DFT (r2SCAN) run on Mg3Nb2O8 (Cmce), self-localized electron finished: stabilisation energy of the self-trapped state = 0.91 eV, depth of the level below the bottom of the conduction band = 2.05 eV, strain energy of the distorted lattice = 1.14 eV, hopping activation energy E_a = 0.33 eV
hybrid DFT (HSE06) run on BiMg2MnO6(2-1-13) surface (R3), Mg-terminated, with O beneath, from the bulk band edges finished: ionisation energy = 6.10 eV
r2SCAN+rVV10 run on Ca5O4(OH)2 (P-3m1) finished: vertical distance between the top and bottom atoms of a layer = 15.28 Å, relaxation strain of the exfoliated layer = 0.2 %, interlayer d-spacing of the bulk = 16.14 Å, closest interlayer contact distance = 2.14 Å
r2SCAN with HSE06 band edges run on Zn2Sn2As3N (C2), O atom occupying an As lattice site, 2a site (0, 0.73, 0), in equilibrium with the host's decomposition products finished: defect formation energy with E_F halfway between the VBM and CBM = 0.95 eV
r2SCAN with HSE06 band edges run on 3R beta-CuSCN (R3m), interstitial S, in equilibrium with the phases into which the crystal would decompose finished: defect formation energy with E_F halfway between the VBM and CBM = 1.35 eV
DFT (r2SCAN) run on SmMgPd (P-62m), (11-20) surface, ending in 2 Mg over 3 Pd finished: workfunction = 3.36 eV
DFT (r2SCAN) run on La2Y3Pd2(20-1) surface (C2/m), terminated by a half-occupied layer of La, with Y beneath finished: workfunction = 2.82 eV
hybrid DFT (HSE06) run on CaCuAs(0001) surface (P63/mmc), terminated by a half-occupied layer of Ca, with CuAs beneath, from the bulk band edges (remark: The ionisation energy lies outside the usual range, so it may be wrong) finished: electron affinity = 0.87 eV
r2SCAN+rVV10 with HSE06 band edges run on ordered Mg0.75Hg0.25Se (Pmn21), F atom occupying a Se lattice site, 4b (0.24 0.34 0.87), allowed μ_i giving the lowest defect E_form (remark: further charges may be stable) finished: defect formation energy with E_F halfway between the VBM and CBM = 1.44 eV
hybrid DFT (HSE06) run on Gd3Y13O24(21-1) surface (C2), terminated by 3 O, with 3 O, 3 O, 3 O and GdY5 beneath, from the bulk band edges finished: ionisation energy = 6.77 eV
DFT (r2SCAN) run on NbFe4Ru(110) surface (F-43m), terminated by 2 Fe, with NbFe2Ru beneath finished: workfunction = 3.95 eV
r2SCAN+rVV10 with HSE06 band edges run on CdTe (P6422), Li atom occupying a Cd lattice site, growth conditions most conducive to defect formation finished: defect formation energy with E_F halfway between the VBM and CBM = 0.26 eV
DFT (r2SCAN) run on antiperovskite Y3AlC(210) surface, terminated by a half-occupied layer of YAl, with Y2C beneath finished: specific surface energy = 1.55 J m-2
hybrid DFT (HSE06) run on anatase TiO2, diffusion of the C_O-V_O complex, q = 0 finished: migration energy along [0 1 0] = 2.02 eV, energy of the highest saddle point for an impurity jump = 1.12 eV
DFT (r2SCAN) run on η-Ti3N2(01-15) surface (R-3m), Ti-terminated, with N beneath finished: specific surface energy = 1.78 J m-2
DFT (r2SCAN) run on SrZn2Ge2 (I4/mmm), (101) surface, ending in Zn over Ge and, on the other side, ending in Sr over Zn finished: avg. surface energy γ_s = 0.89 J m-2, average of the principal surface stresses (mean of both faces, tension positive) = 1.3 N/m
hybrid DFT (HSE06) run on ZrSe2S(100) surface (P21/m), Se-terminated, with Zr beneath, from the bulk band edges finished: electron affinity = 4.47 eV
r2SCAN with HSE06 band edges run on Nd(IO3)3 (P21/c), Hf atom occupying a Nd lattice site finished: photoluminescence linewidth at 300 K for recombination of a valence-band hole with the defect in charge state -1 = 0.62 eV
r2SCAN+rVV10 with HSE06 band edges run on InSiTe3 (P-31m), Sb atom occupying a Te lattice site, growth conditions most conducive to defect formation finished: defect formation energy with E_F halfway between the VBM and CBM = 0.88 eV
r2SCAN+U run on weberite-type Ag2MgFeF7(013) surface, terminated by 2 F, with F beneath, from the bulk band edges finished: ionisation energy = 6.50 eV
r2SCAN+rVV10 run on C5H5CoN5O3 (P-1), (100) surface, ending in half a plane of H over half a plane of N, C, H, C, half a plane of C, H, C, N, O, C, half a plane of N, half a plane of H and N finished: perpendicular relaxation of the outermost hydrogen atoms away from the slab's central plane = 0.09 Å
r2SCAN+U run on Ca3Mn2Si3O12(110) surface (I41/a), terminated by a half-occupied layer of O, with Mn4O4 beneath, from the bulk band edges finished: ionisation energy = 5.86 eV
r2SCAN+rVV10 run on ordered BaTe0.2Se0.8(010) surface (Immm), Ba5TeSe4-terminated, with Ba5TeSe4 beneath finished: energy of occupied surface states above the valence band maximum = 0.23 eV, mean in-plane tensile surface stress = 0.6 N/m
DD-RSH-CAM run on Ba2ScO3F (I4mm), O vacancy, site 4b at 0 0.5 0.14 (remark: further charges may be stable) finished: (+1/+2) CTL above the VBM = 3.82 eV, (+1/+2) CTL below the CBM = 2.68 eV, (0/+1) CTL above the VBM = 4.89 eV, (0/+1) CTL below the CBM = 1.61 eV
hybrid DFT (HSE06) run on Ba2CaWO6(110) surface (I4/m), terminated by a half-occupied layer of Ba, with O beneath, from the bulk band edges finished: ionisation energy = 4.92 eV
r2SCAN with HSE06 band edges run on Nd(SO4)(OH) (P21/c), H vacancy finished: unpaired electron count at charge +1 = 0.00, unpaired electron count at charge 0 = 1, unpaired electron count at charge -1 = 0.00
r2SCAN+rVV10 run on Sn3BiAs4(010) surface (Cmmm), Sn2As2-terminated, with SnBiAs2 beneath finished: workfunction = 4.45 eV
DD-RSH-CAM run on La5O2NS4 (C2/m), S vacancy, 4i position, fractional coordinates 0.34, 0, 0.76 (remark: further charges may be stable) finished: (+1/+2) CTL above the VBM = 1.69 eV, (+1/+2) CTL below the CBM = 0.97 eV
hybrid DFT (HSE06) run on delafossite LuAgO2 (R-3m), (0001) surface, ending in half a plane of Ag over O, from the bulk band edges finished: electron affinity = 1.14 eV
DFT (r2SCAN) run on MnPdSi (P-62m), (20-21) surface, ending in half a plane of Pd over MnSi, pattern: 2 of 2 that end so finished: magnetic moment within the atomic spheres of the uppermost Mn atoms = 3.93 Bohr magnetons
DFT (r2SCAN) run on InVO4-I(001) surface, O-terminated, with V beneath, from the bulk band edges finished: ionisation energy = 8.49 eV
hybrid DFT (HSE06) run on CdGa4P4S (R3m), N on S's site finished: (−1/0) CTL above the VBM = 0.06 eV, (−1/0) CTL below the CBM = 2.30 eV